Computed values

compound  symmetry  system  functional  remark  E_vac − E_CBM [eV]
RbSb2(PO4)(SO4)2 (001) surface  P-1  outermost layer a half-occupied layer of O, subsurface S, 2 O, a half-occupied layer of O and Rb, from the bulk band edges  r2SCAN meta-GGA  -  3.59
NbVO5 (101) surface  Pnma  outermost layer O, subsurface 2 O and V, from the bulk band edges  r2SCAN meta-GGA  -  7.05
ordered BaTe0.25Se0.5S0.25 (013) surface  Imma  outermost layer a half-occupied layer of Ba, subsurface Se3S, from the bulk band edges  HSE06 hybrid DFT  -  1.44
CdBe4Te5 (001) surface  I-4m2  outermost layer a half-occupied layer of Cd, subsurface Te, from the bulk band edges  r²SCAN+rVV10  -  2.07
Ba4Fe3Se10 (011) surface  P2_1/c  outermost layer Se, subsurface Ba and Se, from the bulk band edges  r²SCAN+rVV10  -  3.78
MgGeSb2  I-42d  (001) surface, ending in half a plane of Sb over MgGe, from the bulk band edges  r²SCAN+rVV10  -  4.13
Al4GeO8  C2/m  (001) surface, ending in O over Al, from the bulk band edges  HSE06 hybrid DFT  -  3.29
CaMg5Se6 (10-1) surface  C2/m  outermost layer Se, subsurface CaMg5Se4, from the bulk band edges  HSE06 hybrid DFT  -  2.42
Ca3BN3 (210) surface  P4/mmm  outermost layer a half-occupied layer of Ca2N, subsurface CaBN2, from the bulk band edges  HSE06 hybrid DFT  -  1.18
ScAl2F9 (01-11) surface  P-3m1  outermost layer a half-occupied layer of F, subsurface F and ScAl2F6, from the bulk band edges  r2SCAN meta-GGA  -  3.93
orthorhombic perovskite BaHfS3 (001) surface  -  outermost layer 2 S, subsurface S, from the bulk band edges  HSE06 hybrid DFT  -  4.58
Ho3PON4  I4/mcm  (112) surface, ending in half a plane of P2O2 over N, from the bulk band edges  r2SCAN meta-GGA  4f levels left out  2.36
CuCo(PO4)2 (001) surface  P2_1/m  outermost layer O, subsurface P, from the bulk band edges  r2SCAN meta-GGA  The electron affinity lies outside the usual range, so it may be wrong  9.08
ordered BeGeAs1.5P0.5 (100) surface  C2  outermost layer a half-occupied layer of As, subsurface BeGe, from the bulk band edges  r2SCAN meta-GGA  -  4.42
Cs2TlBr5 (100) surface  Pnma  outermost layer Cs, subsurface 3 Br, from the bulk band edges  HSE06 hybrid DFT  -  4.33
CaZn2P2 (10-12) surface  P-3m1  outermost layer P, subsurface Zn, from the bulk band edges  HSE06 hybrid DFT  -  3.22
NiScON (001) surface  P4/mmm  outermost layer NiO, subsurface ScN, from the bulk band edges  HSE06 hybrid DFT  -  2.37
ordered Mg0.25Cd0.75Te (010) surface  Amm2  outermost layer a half-occupied layer of Cd2Te2, subsurface MgCdTe2, from the bulk band edges  r²SCAN+rVV10  -  4.25
KPb2Br5  I4/mcm  (112) surface, ending in half a plane of Br over Br, from the bulk band edges  r²SCAN+rVV10  -  3.50
Na6CoS4 (10-10) surface  P6_3mc  outermost layer Na, subsurface 2 Na, from the bulk band edges  HSE06 hybrid DFT  -  0.80
CuHg2AlTe4 (100) surface  Pmn2_1  outermost layer Hg2Te2, subsurface CuAlTe2, from the bulk band edges  HSE06 hybrid DFT  -  4.15
Ba4HfO6 (10-11) surface  R-3c  outermost layer Ba, subsurface O, from the bulk band edges  HSE06 hybrid DFT  -  0.08
monoclinic MnGeO3 (001) surface  -  outermost layer O, subsurface O and O, from the bulk band edges  r²SCAN+U  -  4.21
Pb2UTeO8 (010) surface  P2_1/c  outermost layer O, subsurface Pb, from the bulk band edges  HSE06 hybrid DFT  -  3.24